DFT results

We ran PBEsol on BiBrCa₄ClP in #10 and found that its conduction-band effective mass is 0.31 m_e.